First-principles data

Crystal  Theory  Remark  Result
gas-phase electron-impact dissociative ionization WHCl5 + e⁻ → Cl⁺ + WHCl4 + 2e⁻  PBE0-D3(BJ)//ωB97X-D3(BJ)  not checked against measurements  thermochemical threshold at 0 K 15.23 eV
Al(N(CH3)2) adsorbed on Al-terminated γ-TiAl(110)  rev-vdW-DF2  -  shortest adsorbate-to-substrate Al–Ti bond distance 2.54 Å; nearest-neighbor distance from adsorbate Al to surface Al 2.61 Å; shortest adsorbate-to-substrate N–Al bond distance 2.13 Å; intramolecular Al–N bond length of the adsorbed species 1.94 Å; intramolecular C–N bond length of the adsorbed species 1.48 Å